{"compound": "ordered Sn0.5Ge2.5N4", "space_group": "F-43m", "system": "+1.6% uniaxial deformation along [001]", "method": "HSE06@PBE", "theoretical smallest valence-to-conduction band gap at the same k-point [eV]": 2.457}
{"compound": "SiBr4", "space_group": "P21/c", "method": "r2SCAN+D3(BJ)", "electron effective mass m* [m_e]": 0.73}
{"compound": "rocksalt InP", "space_group": "Fm-3m", "method": "r²SCAN", "C44 [GPa]": 33.02}
{"compound": "CuBeCl4", "space_group": "P-4m2", "method": "PBE+D3(BJ)", "theoretical band gap [eV]": 0.0}
{"compound": "LaYTi2S6", "space_group": "Fm-3m", "method": "PBEsol", "theoretical band gap [eV]": 0.0}
{"compound": "TaCdSe2", "space_group": "P-6m2", "method": "PBE", "theoretical band gap [eV]": 0.0}
{"compound": "zincblende BeSe", "system": "-1.2% uniaxial deformation along [111]", "method": "PET-MAD-S 1.6+D3(BJ) (machine-learned potential)", "total energy per atom referenced to zero strain [meV/atom]": 1.258, "stress along the uniaxial loading direction (positive for tension) [GPa]": -2.025}
{"compound": "MgCd2O3", "space_group": "P-3m1", "system": "-1% biaxial strain in the (0001) plane", "method": "HSE06@PBE", "theoretical band gap [eV]": 1.9}
{"compound": "MgCuO2", "space_group": "P-6m2", "system": "under biaxial strain of -1% in the (0001) plane", "method": "r²SCAN", "average volume per atom [Å3/atom]": 11}
{"compound": "FePtNi2", "space_group": "Pmmm", "system": "under biaxial strain of -0.8% in the (001) plane", "method": "PBEsol", "electronic density of states near the Fermi level (within about 0.2 eV) [states/eV per atom]": 1.042, "average vF [10⁵ m/s]": 2.732, "near-EF spin polarization [%]": -52.92, "largest atomic spin magnetic moment [μ_B]": 2.809, "total energy per atom referenced to zero strain [meV/atom]": 1.632, "average in-plane normal stress (+ tensile, − compressive) [GPa]": -2.887}
{"compound": "TiSi3O8", "space_group": "P2/m", "method": "revPBE", "hole effective mass mh* harmonically averaged over directions [m_e]": 1.713}
{"compound": "Mg4CdHgO6", "space_group": "P2/m", "method": "LDA", "E_form [eV atom⁻¹]": -2.3}
{"compound": "MgCoNi2C", "space_group": "P4/mmm", "method": "LDA", "E_form [eV atom⁻¹]": -0.2}
{"compound": "ordered Mg0.375Cd0.125Zn0.5O", "space_group": "Pm", "system": "+2% uniaxial deformation along [001]", "method": "PBE+D4", "hole effective mass mh* harmonically averaged over directions [m_e]": 0.676}
{"compound": "ScGaN2", "space_group": "Imma", "method": "PBE", "remark": "doubtful: it includes the strain energy of another functional's geometry", "E_form [eV atom⁻¹]": -0.9}
{"compound": "HfPtS4", "space_group": "P2/m", "system": "+2.4% biaxial strain in (100), no Poisson relaxation", "method": "GW (G0W0 from LDA)", "remark": "doubtful: the step to a band edge, which was taken from another method's bands, may not hold here", "theoretical band gap [eV]": 1.3}
{"compound": "Cd3Se2Te", "space_group": "P3m1", "system": "+2.25% uniaxial deformation along [0001]", "method": "bond-order (force field)", "average volume per atom [Å3/atom]": 30}
{"compound": "FeSe", "space_group": "Cmme", "system": "+1.5% biaxial strain in the (001) plane", "method": "rev-vdW-DF2", "longest Fe bond length in the first coordination shell [Å]": 2.629, "out-of-plane strain ε⊥ for the (001) orientation [%]": -1.506}
{"compound": "ordered InTe0.25Se0.375S0.375", "space_group": "Cm", "method": "r2SCAN+D3(BJ)", "theoretical smallest valence-to-conduction band gap at the same k-point [eV]": 0.826}
{"compound": "RuNi", "space_group": "R-3m", "method": "rVV10", "electronic density of states near the Fermi level (within about 0.2 eV) [states/eV per atom]": 1.284, "average vF [10⁵ m/s]": 3.771}
{"compound": "HfTiCSi", "space_group": "R3m", "system": "under biaxial strain of +4.5% in the (0001) plane", "method": "PBE", "electronic density of states near the Fermi level (within about 0.2 eV) [states/eV per atom]": 0.480, "average vF [10⁵ m/s]": 4.269, "total energy per atom referenced to zero strain [meV/atom]": 38.31, "average in-plane normal stress (+ tensile, − compressive) [GPa]": 9.631}
{"compound": "WReS4", "space_group": "P-6m2", "system": "at 6 GPa", "method": "vdW-DF-C09", "theoretical band gap [eV]": 0.0}
{"compound": "MoNi", "space_group": "P4/mmm", "system": "under biaxial strain of +1.6% in the (001) plane", "method": "r²SCAN", "lattice constant a [Å]": 2.665, "cell parameter along the c axis [Å]": 3.695, "calculated density [g/cc]": 9.788, "⟨dNN⟩ [Å]": 2.639, "minimum first-shell coordination distance d_min of Ni [Å]": 2.639, "longest Ni bond length in the first coordination shell [Å]": 2.665}
{"compound": "MgAl2H8", "system": "2D sheet", "method": "HSEsol", "ionisation energy [eV]": 8.7}